Relaxed structures from a DFT study of cyclo[C(CHCH3)CHCHCHCH] adsorbed on Ir(111) precovered with 3.9 N per nm²

They can include metastable forms and reference structures, such as a clean host or a free molecule. Learned potentials proposed many of the starting structures, and made any amorphous part.

A slab (C7H8Ir96N4), relaxed in rev-vdW-DF2 with the first 64 atoms held:
115
Lattice="10.9144 0 0 -5.4572 9.4522 0 0 0 27.5" pbc="T T F"
Ir 1.364 0.788 6
Ir 4.093 0.788 6
Ir 6.822 0.788 6
Ir 9.55 0.788 6
Ir 0 3.151 6
Ir 2.729 3.151 6
Ir 5.457 3.151 6
Ir 8.186 3.151 6
Ir -1.364 5.514 6
Ir 1.364 5.514 6
Ir 4.093 5.514 6
Ir 6.822 5.514 6
Ir -2.729 7.877 6
Ir 0 7.877 6
Ir 2.729 7.877 6
Ir 5.457 7.877 6
Ir 0 0 8.228
Ir 2.729 0 8.228
Ir 5.457 0 8.228
Ir 8.186 0 8.228
Ir -1.364 2.363 8.228
Ir 1.364 2.363 8.228
Ir 4.093 2.363 8.228
Ir 6.822 2.363 8.228
Ir -2.729 4.726 8.228
Ir 0 4.726 8.228
Ir 2.729 4.726 8.228
Ir 5.457 4.726 8.228
Ir -4.093 7.089 8.228
Ir -1.364 7.089 8.228
Ir 1.364 7.089 8.228
Ir 4.093 7.089 8.228
Ir 0 1.575 10.456
Ir 2.729 1.575 10.456
Ir 5.457 1.575 10.456
Ir 8.186 1.575 10.456
Ir -1.364 3.938 10.456
Ir 1.364 3.938 10.456
Ir 4.093 3.938 10.456
Ir 6.822 3.938 10.456
Ir -2.729 6.301 10.456
Ir 0 6.301 10.456
Ir 2.729 6.301 10.456
Ir 5.457 6.301 10.456
Ir -4.093 8.665 10.456
Ir -1.364 8.665 10.456
Ir 1.364 8.665 10.456
Ir 4.093 8.665 10.456
Ir 1.364 0.788 12.684
Ir 4.093 0.788 12.684
Ir 6.822 0.788 12.684
Ir 9.55 0.788 12.684
Ir 0 3.151 12.684
Ir 2.729 3.151 12.684
Ir 5.457 3.151 12.684
Ir 8.186 3.151 12.684
Ir -1.364 5.514 12.684
Ir 1.364 5.514 12.684
Ir 4.093 5.514 12.684
Ir 6.822 5.514 12.684
Ir -2.729 7.877 12.684
Ir 0 7.877 12.684
Ir 2.729 7.877 12.684
Ir 5.457 7.877 12.684
Ir -1.363 2.362 14.848
Ir 6.833 2.364 14.85
Ir 2.73 4.734 14.85
Ir 8.197 0.003 14.924
Ir 1.366 2.366 14.9
Ir 4.1 2.367 14.901
Ir 0.01 4.741 14.923
Ir 5.455 4.727 14.904
Ir 8.19 4.714 14.905
Ir -4.089 7.087 14.92
Ir -1.369 7.084 14.901
Ir 1.366 7.066 14.926
Ir 4.097 7.082 14.856
Ir -5.441 9.434 14.924
Ir -2.724 9.434 14.887
Ir 0.007 9.445 14.9
Ir 1.381 8.662 17.044
Ir 0.067 1.543 17.143
Ir 2.739 1.55 17.056
Ir 5.426 1.568 17.139
Ir -1.327 3.945 17.111
Ir 1.361 3.916 17.131
Ir 4.092 3.907 17.143
Ir 6.789 3.969 17.14
Ir -2.746 6.236 17.115
Ir 5.508 6.286 17.147
Ir -1.319 8.714 17.117
Ir 4.123 8.679 17.137
Ir 8.194 1.536 17.24
Ir 2.702 6.331 17.245
Ir -4.046 8.699 17.201
Ir -0.034 6.331 17.291
N -1.244 2.407 18.299
N 6.725 2.418 18.315
N 2.726 4.627 18.316
N 4.208 7.13 18.314
C -2.369 6.341 19.216
C -1.167 8.393 19.233
C -0.911 6.038 19.329
C -0.191 7.271 19.331
C -2.505 7.803 19.259
C -3.766 8.525 19.353
H 2.443 1.097 19.712
H -3.098 5.72 19.744
H 6.325 7.866 19.665
H -0.962 9.341 19.736
H -0.545 5.112 19.773
H 0.802 7.401 19.763
C 1.703 0.383 20.117
H 0.72 0.869 20.067
H 1.95 0.205 21.18

A slab (C7H8Ir96N4), relaxed in rev-vdW-DF2 with the first 64 atoms held:
115
Lattice="10.9144 0 0 -5.4572 9.4522 0 0 0 27.5" pbc="T T F"
Ir 1.364 0.788 6
Ir 4.093 0.788 6
Ir 6.822 0.788 6
Ir 9.55 0.788 6
Ir 0 3.151 6
Ir 2.729 3.151 6
Ir 5.457 3.151 6
Ir 8.186 3.151 6
Ir -1.364 5.514 6
Ir 1.364 5.514 6
Ir 4.093 5.514 6
Ir 6.822 5.514 6
Ir -2.729 7.877 6
Ir 0 7.877 6
Ir 2.729 7.877 6
Ir 5.457 7.877 6
Ir 0 0 8.228
Ir 2.729 0 8.228
Ir 5.457 0 8.228
Ir 8.186 0 8.228
Ir -1.364 2.363 8.228
Ir 1.364 2.363 8.228
Ir 4.093 2.363 8.228
Ir 6.822 2.363 8.228
Ir -2.729 4.726 8.228
Ir 0 4.726 8.228
Ir 2.729 4.726 8.228
Ir 5.457 4.726 8.228
Ir -4.093 7.089 8.228
Ir -1.364 7.089 8.228
Ir 1.364 7.089 8.228
Ir 4.093 7.089 8.228
Ir 0 1.575 10.456
Ir 2.729 1.575 10.456
Ir 5.457 1.575 10.456
Ir 8.186 1.575 10.456
Ir -1.364 3.938 10.456
Ir 1.364 3.938 10.456
Ir 4.093 3.938 10.456
Ir 6.822 3.938 10.456
Ir -2.729 6.301 10.456
Ir 0 6.301 10.456
Ir 2.729 6.301 10.456
Ir 5.457 6.301 10.456
Ir -4.093 8.665 10.456
Ir -1.364 8.665 10.456
Ir 1.364 8.665 10.456
Ir 4.093 8.665 10.456
Ir 1.364 0.788 12.684
Ir 4.093 0.788 12.684
Ir 6.822 0.788 12.684
Ir 9.55 0.788 12.684
Ir 0 3.151 12.684
Ir 2.729 3.151 12.684
Ir 5.457 3.151 12.684
Ir 8.186 3.151 12.684
Ir -1.364 5.514 12.684
Ir 1.364 5.514 12.684
Ir 4.093 5.514 12.684
Ir 6.822 5.514 12.684
Ir -2.729 7.877 12.684
Ir 0 7.877 12.684
Ir 2.729 7.877 12.684
Ir 5.457 7.877 12.684
Ir 6.833 2.361 14.847
Ir 0.01 0 14.869
Ir 8.202 0.005 14.925
Ir 4.096 2.344 14.892
Ir 1.36 2.35 14.858
Ir -2.716 4.719 14.912
Ir -0.001 4.717 14.903
Ir 2.736 4.719 14.891
Ir 5.468 4.724 14.888
Ir -4.089 7.088 14.902
Ir -1.362 7.081 14.922
Ir 1.369 7.084 14.89
Ir 4.105 7.099 14.853
Ir -2.723 9.447 14.908
Ir 0 9.442 14.905
Ir -1.352 2.376 14.969
Ir 4.111 3.92 17.034
Ir 5.439 1.528 17.148
Ir 8.21 1.556 17.145
Ir 6.806 3.946 17.121
Ir 1.414 3.958 17.109
Ir 5.486 6.235 17.138
Ir -2.77 6.29 17.112
Ir 0.058 6.293 17.119
Ir 2.707 6.265 17.129
Ir 1.37 8.636 17.054
Ir -0.014 1.587 17.233
Ir 2.816 1.553 17.159
Ir -4.044 8.634 17.151
Ir -1.345 8.67 17.215
Ir 4.069 8.668 17.232
Ir -1.345 3.976 17.299
N 6.811 2.346 18.275
N 1.509 2.412 18.293
N 4.101 6.938 18.3
N -5.334 9.381 18.348
C -2.505 6.021 19.221
C -0.132 5.977 19.244
C -2.058 4.604 19.329
C -0.634 4.575 19.337
C -1.298 6.853 19.273
C -1.291 8.307 19.368
H 8.223 3.822 19.748
H 0.803 6.261 19.731
H -3.411 6.354 19.737
H -2.261 8.689 19.718
H 0.849 8.652 19.668
H -0.035 3.771 19.763
H 5.269 0.58 20.073
C -0.125 8.936 20.106
H -0.126 8.62 21.165

A slab (C7H8Ir96N4), relaxed in rev-vdW-DF2 with the first 64 atoms held:
115
Lattice="10.9144 0 0 -5.4572 9.4522 0 0 0 27.5" pbc="T T F"
Ir 1.364 0.788 6
Ir 4.093 0.788 6
Ir 6.822 0.788 6
Ir 9.55 0.788 6
Ir 0 3.151 6
Ir 2.729 3.151 6
Ir 5.457 3.151 6
Ir 8.186 3.151 6
Ir -1.364 5.514 6
Ir 1.364 5.514 6
Ir 4.093 5.514 6
Ir 6.822 5.514 6
Ir -2.729 7.877 6
Ir 0 7.877 6
Ir 2.729 7.877 6
Ir 5.457 7.877 6
Ir 0 0 8.228
Ir 2.729 0 8.228
Ir 5.457 0 8.228
Ir 8.186 0 8.228
Ir -1.364 2.363 8.228
Ir 1.364 2.363 8.228
Ir 4.093 2.363 8.228
Ir 6.822 2.363 8.228
Ir -2.729 4.726 8.228
Ir 0 4.726 8.228
Ir 2.729 4.726 8.228
Ir 5.457 4.726 8.228
Ir -4.093 7.089 8.228
Ir -1.364 7.089 8.228
Ir 1.364 7.089 8.228
Ir 4.093 7.089 8.228
Ir 0 1.575 10.456
Ir 2.729 1.575 10.456
Ir 5.457 1.575 10.456
Ir 8.186 1.575 10.456
Ir -1.364 3.938 10.456
Ir 1.364 3.938 10.456
Ir 4.093 3.938 10.456
Ir 6.822 3.938 10.456
Ir -2.729 6.301 10.456
Ir 0 6.301 10.456
Ir 2.729 6.301 10.456
Ir 5.457 6.301 10.456
Ir -4.093 8.665 10.456
Ir -1.364 8.665 10.456
Ir 1.364 8.665 10.456
Ir 4.093 8.665 10.456
Ir 1.364 0.788 12.684
Ir 4.093 0.788 12.684
Ir 6.822 0.788 12.684
Ir 9.55 0.788 12.684
Ir 0 3.151 12.684
Ir 2.729 3.151 12.684
Ir 5.457 3.151 12.684
Ir 8.186 3.151 12.684
Ir -1.364 5.514 12.684
Ir 1.364 5.514 12.684
Ir 4.093 5.514 12.684
Ir 6.822 5.514 12.684
Ir -2.729 7.877 12.684
Ir 0 7.877 12.684
Ir 2.729 7.877 12.684
Ir 5.457 7.877 12.684
Ir 9.551 2.36 14.85
Ir 4.099 7.09 14.844
Ir 5.453 0.008 14.913
Ir 8.197 0.005 14.922
Ir 1.363 2.369 14.909
Ir 4.1 2.363 14.853
Ir 6.829 2.362 14.864
Ir -2.724 4.723 14.901
Ir -0.001 4.74 14.903
Ir 2.74 4.734 14.895
Ir 5.456 4.716 14.908
Ir -4.094 7.093 14.923
Ir -1.371 7.085 14.895
Ir 1.356 7.082 14.914
Ir -5.438 9.435 14.925
Ir -2.716 9.444 14.913
Ir 1.379 8.671 17.044
Ir 2.686 1.561 17.133
Ir -1.314 3.937 17.108
Ir 4.068 3.949 17.135
Ir 1.378 3.981 17.061
Ir -2.739 6.234 17.115
Ir 5.492 6.244 17.131
Ir -1.324 8.669 17.093
Ir 4.111 8.651 17.141
Ir 0.059 1.527 17.16
Ir 5.485 1.537 17.214
Ir 8.213 1.52 17.243
Ir 6.834 3.96 17.157
Ir 2.689 6.268 17.166
Ir -4.053 8.69 17.202
Ir 0.005 6.299 17.308
N -1.222 2.418 18.312
N 3.998 2.401 18.295
N 4.104 7.049 18.265
N 6.836 2.471 18.365
C -2.346 6.284 19.219
C -1.208 8.37 19.212
C -0.879 6.022 19.334
C -0.198 7.279 19.328
C -2.528 7.736 19.251
C -3.816 8.415 19.352
H 6.299 7.705 19.61
H -3.058 5.635 19.736
H -1.035 9.331 19.704
H -0.492 5.115 19.8
H 0.787 7.447 19.764
H 2.329 0.963 19.928
H 0.587 0.689 20.114
C 1.574 0.216 20.207
H -3.73 9.4 21.268

A slab (C7H8Ir96N4), relaxed in rev-vdW-DF2 with the first 64 atoms held:
115
Lattice="10.9144 0 0 -5.4572 9.4522 0 0 0 27.5" pbc="T T F"
Ir 1.364 0.788 6
Ir 4.093 0.788 6
Ir 6.822 0.788 6
Ir 9.55 0.788 6
Ir 0 3.151 6
Ir 2.729 3.151 6
Ir 5.457 3.151 6
Ir 8.186 3.151 6
Ir -1.364 5.514 6
Ir 1.364 5.514 6
Ir 4.093 5.514 6
Ir 6.822 5.514 6
Ir -2.729 7.877 6
Ir 0 7.877 6
Ir 2.729 7.877 6
Ir 5.457 7.877 6
Ir 0 0 8.228
Ir 2.729 0 8.228
Ir 5.457 0 8.228
Ir 8.186 0 8.228
Ir -1.364 2.363 8.228
Ir 1.364 2.363 8.228
Ir 4.093 2.363 8.228
Ir 6.822 2.363 8.228
Ir -2.729 4.726 8.228
Ir 0 4.726 8.228
Ir 2.729 4.726 8.228
Ir 5.457 4.726 8.228
Ir -4.093 7.089 8.228
Ir -1.364 7.089 8.228
Ir 1.364 7.089 8.228
Ir 4.093 7.089 8.228
Ir 0 1.575 10.456
Ir 2.729 1.575 10.456
Ir 5.457 1.575 10.456
Ir 8.186 1.575 10.456
Ir -1.364 3.938 10.456
Ir 1.364 3.938 10.456
Ir 4.093 3.938 10.456
Ir 6.822 3.938 10.456
Ir -2.729 6.301 10.456
Ir 0 6.301 10.456
Ir 2.729 6.301 10.456
Ir 5.457 6.301 10.456
Ir -4.093 8.665 10.456
Ir -1.364 8.665 10.456
Ir 1.364 8.665 10.456
Ir 4.093 8.665 10.456
Ir 1.364 0.788 12.684
Ir 4.093 0.788 12.684
Ir 6.822 0.788 12.684
Ir 9.55 0.788 12.684
Ir 0 3.151 12.684
Ir 2.729 3.151 12.684
Ir 5.457 3.151 12.684
Ir 8.186 3.151 12.684
Ir -1.364 5.514 12.684
Ir 1.364 5.514 12.684
Ir 4.093 5.514 12.684
Ir 6.822 5.514 12.684
Ir -2.729 7.877 12.684
Ir 0 7.877 12.684
Ir 2.729 7.877 12.684
Ir 5.457 7.877 12.684
Ir 1.356 2.359 14.846
Ir 4.09 7.099 14.848
Ir 8.187 0.002 14.866
Ir 10.91 0 14.926
Ir 4.093 2.343 14.892
Ir 6.829 2.354 14.858
Ir -2.721 4.719 14.906
Ir -0.006 4.721 14.909
Ir 2.73 4.72 14.892
Ir 5.458 4.722 14.889
Ir -4.088 7.081 14.882
Ir -1.358 7.082 14.928
Ir 1.372 7.091 14.905
Ir -2.719 9.445 14.901
Ir 0.006 9.445 14.912
Ir -1.367 2.378 14.972
Ir 4.097 3.919 17.036
Ir 0.002 1.551 17.143
Ir 5.396 1.556 17.147
Ir 1.4 3.948 17.12
Ir 6.793 3.955 17.111
Ir 2.722 6.234 17.137
Ir -2.776 6.288 17.116
Ir 0.061 6.291 17.116
Ir 5.497 6.268 17.134
Ir -4.076 8.634 17.05
Ir 2.775 1.518 17.168
Ir 8.225 1.581 17.23
Ir 1.336 8.629 17.155
Ir -1.352 8.673 17.22
Ir 4.144 8.664 17.229
Ir -1.366 3.973 17.293
N 1.402 2.349 18.271
N 6.701 2.406 18.298
N 4.101 6.934 18.308
N 2.634 9.375 18.346
C -2.573 5.97 19.231
C -0.2 6.022 19.234
C -2.07 4.569 19.329
C -0.647 4.604 19.333
C -1.41 6.85 19.274
C -1.466 8.304 19.374
H -2.482 8.636 19.638
H -0.013 3.82 19.748
H -3.503 6.263 19.726
H 0.711 6.346 19.744
H 8.247 3.764 19.756
H 0.609 8.701 19.954
H 4.968 0.626 20.134
C -0.416 8.987 20.229
H -0.575 8.722 21.29
